Calculated properties

We ran r²SCAN+rVV10 on the (0001) surface of Ca4Cd5O8(OH)F [P-3m1] and found that its depth of the valence band maximum below the vacuum level in semilocal DFT is 6.72 eV and its electron affinity at the semilocal level is 5.33 eV.
We ran r2SCAN on orthorhombic MoRh₂ [Cmcm] and found that its ρ_calc is 11.78 g/cm3, its decomposition energy ΔEd (compound minus competing phases) is -13 meV atom⁻¹, its cohesive energy per atom is 5.76 eV/atom and its electronic density of states at the Fermi level N(EF) is 0.67 per eV per atom.
When orthorhombic TiMnAl [Imma] is calculated with r2SCAN, the RMS Fermi velocity vF,rms is 3.34 10⁵ m/s, the plasma frequency for light polarized along a is 4.24 eV, the Drude plasma frequency for E ∥ b is 2.99 eV and the intraband plasma frequency for c-axis polarisation is 4.04 eV.
We ran r2SCAN on hexagonal Hf₃SnN₂ [P6̄m2] and found that its V/N is 14.8 Å³ per atom.
We ran r2SCAN on the hexagonal NaCaPt₆Cu₂B₂ (101̄0) surface [P6/mmm] and found that its E_surf is 1.53 J m⁻².
When hexagonal Sr₃(BO₃)As [P6₃/mmc] is calculated with HSE06, the theoretical band gap is 2.78 eV.
When LiHg2InTe4 [I-4] is calculated with r²SCAN+rVV10, the V/N is 33.5 Å³ per atom.
We ran RPBE on the triclinic IrNb₃Mo₂Te₈ (010) surface [P1] and found that its DFT (RPBE) adsorption energy for H* is 0.13 eV, its DFT (RPBE) adsorption energy for S* is 0.00 eV and its hydrogen adsorption energy minus sulfur adsorption energy calculated with the RPBE functional is 0.14 eV.
When Ti2O (P-3m1) is measured, the density is 5 g/cm³ (hexagonal, X-ray density). When anti-CdI2-type Ti2O [P-3m1] is calculated with r2SCAN, the ρ_calc is 5.11 g/cm3, the cohesive energy per atom is 6.05 eV/atom and the electronic density of states at the Fermi level N(EF) is 0.31 per eV per atom.
When Ac4Ga2AsN5 [C2/c] is calculated with r²SCAN+rVV10, the shear modulus of elasticity is 39 GPa and the E-modulus is 104 GPa.
When monoclinic CsHf₄N₅ [P2₁/m] is calculated with r²SCAN+rVV10, the ρ_calc is 8.45 g/cm3, the cohesive energy per atom is 6.90 eV/atom and the electronic density of states at the Fermi level N(EF) is 0.17 per eV per atom.
We ran r2SCAN on a neutral N vacancy in CdGa32Al3N36 [P3m1] (N-rich) and found that its defect formation energy is 0.48 eV.
We ran r²SCAN with the RPA's correction on Cu3Au-type ZrIr₃ and found that its average E_f of a set of vacancies after RPA correction is 3.18 eV.
We ran r²SCAN+U on rhombohedral Cr₂Mo₃O₁₂ [R3̄c] and found that its V/N is 17.0 Å³ per atom.
We ran r2SCAN on Ni3Ga3Ge [R-3m] and found that its ρ_calc is 8.18 g/cm3, its decomposition energy ΔEd (compound minus competing phases) is 96 meV atom⁻¹, its cohesive energy per atom is 4.05 eV/atom and its electronic density of states at the Fermi level N(EF) is 0.41 per eV per atom.
When the monoclinic Sm₂OS₂ (102̄) surface [P2₁/c] is calculated with the study of adsorption in HSE06 (starting from r²SCAN's structures), the HSE06 adsorption energy of CO is -0.37 eV.
When the monoclinic Zn₄Ta₂O₉ (100) surface [C2/c] is calculated with r2SCAN, the E_surf is 0.73 J m⁻².
We ran first-order quasi-harmonic phonons in HSE06 (with r²SCAN's k-mesh correction) on cubic NdPaO₄ [Fd3̄m] and found that its vibrationally corrected HSE06 volume V at T = 300 K is 13.75 Å³ per atom and its degree of cancellation of the positive part of the thermal expansion by negative-γ phonon modes at 300 K with the HSE06 hybrid functional is 0.00 %.
When oxygen dissolved at low concentration in monoclinic ordered W₀.₅Mo₁.₅C [Pc] is calculated with r2SCAN, the solution energy of O on the C site is -1.06 eV, the solution energy of O on the C site at saturation is 2.11 eV and the change in supercell volume on replacing one carbon atom with oxygen is 0.4 Å3.
When trigonal GaVO₄ [P3₁21] is calculated with r2SCAN, the V/N is 15.5 Å³ per atom.
When Ti16N17 [P-6m2] is calculated with r²SCAN+rVV10, the formation energy is -1.91 eV/atom.
When rhombohedral HoAgO₂ [R3̄m] is calculated with r2SCAN, the bulk modulus is 121 GPa.
We ran PBEsol on orthorhombic AlTiCS₂ [Cmcm] and found that its V/N is 19.6 Å³ per atom.
When Sr3SnNb8O24 [P1] is calculated with r2SCAN, the bulk modulus is 107 GPa.
When Ni2Ir3Zn3 [Amm2] is calculated with r2SCAN, the formation energy is -0.05 eV/atom.
When the (0001) surface of CaYZnSbTe2 [R-3m] is calculated with r2SCAN, the E_surf is 0.03 J m⁻².
We ran r²SCAN+rVV10 on rhombohedral CdNiF₆ [R3̄] and found that its V/N is 11.9 Å³ per atom.
When orthorhombic HoNiGe₃ [Cmmm] is calculated with r2SCAN (remark: 4f moments left out), the magnetic moment per atom is 0.00 μB/atom.
We ran r2SCAN on orthorhombic Lu₂Fe₃O₇ [Pnnm] and found that its V/N is 12.0 Å³ per atom.
We ran r²SCAN+rVV10 on Cs3SeS4 [P1] and found that its magnetic moment per atom is 0.00 μB/atom.
When Sc2SeS [R-3m] is calculated with r2SCAN, the V/N is 19.0 Å³ per atom.
We ran r2SCAN on hexagonal LuPt₂In [P6₃/mmc] and found that its bulk modulus is 143 GPa.